Computed values

When a neutral N vacancy defect (site 2 of 5) in Al1 Ga7 N5 P3 (space group Pm, no. 6) (32-atom cell, μ_i = μ_i(pure element)) is calculated with PET-OMat-S (machine-learned potential), the formation energy is 1.50 eV.
When N2 Sc1 Y1(10-10) surface (space group R-3m, no. 166) (3.8 Å thick film) is calculated with DFT-HSE06, the calculated band gap is 2.31 eV.
When a neutral B interstitial defect in Ag6 Al6 La1 (space group C2/m, no. 12) (26-atom host supercell) is calculated with r²SCAN+D4, the density of states within about 0.4 eV of the Fermi level is 0.271 states/eV per atom.
We ran DFT-r2SCAN on a neutral Ge vacancy defect (9-fold site) in Ge1 Ta1 Ti1 (space group P31m, no. 157) (27-atom cell, μ_i = μ_i(pure element)) and found that its formation energy is 3.02 eV.
When Pb4 Se2 Sn1 Te3(0 1 0) surface (space group Imm2, no. 44) (12.6 Å thick film) is calculated with DFT-HSE06, the surface energy is 0.09 J/m².
When a neutral Pd vacancy (next to 2 Bi, 8 Pd and 2 Ti) in TiPd6Bi (space group P4/mmm) (32-atom cell, from the pure elements) is calculated with r²SCAN+SOC (remark: doubtful: it includes the strain energy of another functional's geometry), the formation energy is 1.36 eV.
When Hf1 N1(10-10) surface (space group P6_3/mmc, no. 194) (10.8 Å thick film) is calculated with r²SCAN+D3(BJ), the density of states within about 0.2 eV of the Fermi level is 0.358 states/eV per atom.
When Al7 As4 P3 (space group Cm, no. 8) is calculated with MACE-MPA-0 (machine-learned potential), the bulk modulus is 90 GPa.